| Crystal | Symmetry | System | Functional | Remark | Result |
|---|---|---|---|---|---|
| TaI4 | P4/mcc | - | PBE | - | elastic constant C11 2.10 GPa; elastic constant C12 0.00 GPa; elastic constant C13 0.15 GPa; elastic constant C33 67.02 GPa; elastic constant C44 -0.29 GPa |
| cubic hafnium dioxide | Fm-3m | - | PBE | doubtful | elastic constant C11 555.5 GPa |
| RuCoSi4 | R-3m | - | SevenNet-l3i5 (machine-learned potential) | - | elastic constant C11 169.7 GPa; elastic constant C12 137.2 GPa; elastic constant C13 149.1 GPa; elastic constant C33 225.1 GPa; elastic constant C44 56.54 GPa |
| InB3P4 | R3m | - | PET-OMAD-S (machine-learned potential) | - | elastic constant C11 227.2 GPa; elastic constant C12 69.82 GPa; elastic constant C13 32.49 GPa; elastic constant C33 77.58 GPa; elastic constant C44 -131.2 GPa |
| LaAlP2 | P3m1 | - | PBEsol | doubtful: the cell is unstable against strain in DFT | elastic constant C11 70.33 GPa; elastic constant C12 34.45 GPa; elastic constant C13 45.21 GPa; elastic constant C33 105.7 GPa; elastic constant C44 -18.64 GPa |
| CrRuCN | R3m | - | SevenNet-0 (machine-learned potential) | doubtful: it relaxed to a cell whose proportions differ from the given one's by over 8% | elastic constant C11 308.1 GPa; elastic constant C12 177.2 GPa; elastic constant C13 7.99 GPa; elastic constant C33 87.95 GPa; elastic constant C44 -46.47 GPa |
| La2Y2Lu2O9 | P3m1 | - | MACE-MPA-0 (machine-learned potential) | - | elastic constant C11 190.8 GPa; elastic constant C12 145.8 GPa; elastic constant C13 88.85 GPa; elastic constant C33 162.7 GPa; elastic constant C44 63.92 GPa |
| Zr2Fe4SnC | P4/mmm | - | PET-OMat-S (machine-learned potential) | - | elastic constant C11 234.7 GPa; elastic constant C12 156.9 GPa; elastic constant C13 150.4 GPa; elastic constant C33 241.8 GPa; elastic constant C44 -183.5 GPa |
| Na2SrSiS4 | I-42m | - | PET-MAD-S 1.6 (machine-learned potential) | - | elastic constant C11 70.84 GPa; elastic constant C12 11.48 GPa; elastic constant C13 21.25 GPa; elastic constant C33 63.70 GPa; elastic constant C44 13.96 GPa |
| rubidium iodide (RbI) | P63/mmc | relaxed at 1 GPa from wurtzite | MACE-MPA-0+D3(BJ) (machine-learned potential) | - | elastic constant C11 14.66 GPa; elastic constant C12 19.88 GPa; elastic constant C13 1.62 GPa; elastic constant C33 42.36 GPa; elastic constant C44 1.46 GPa; enthalpy relative to the P63/mmc structure 129.3 meV/atom |
| InScO3 | P3m1 | - | MACE-MPA-0 (machine-learned potential) | - | elastic constant C11 244.8 GPa; elastic constant C12 139.2 GPa; elastic constant C13 78.51 GPa; elastic constant C33 167.1 GPa; elastic constant C44 68.21 GPa |
| SnMgO2 | P4mm | - | LDA | doubtful: the cell is unstable against strain in DFT | elastic constant C11 103.8 GPa; elastic constant C12 84.63 GPa; elastic constant C13 11.74 GPa; elastic constant C33 19.46 GPa; elastic constant C44 -5.92 GPa |